With r²SCAN, we obtain for the (10-11) surface of CaCu5-type Co5La in P6/mmm, #191 (terminated by half a plane of Co, with Co and LaCo2 beneath) an outer atoms move out from slab middle (Co) of -0.18 Å.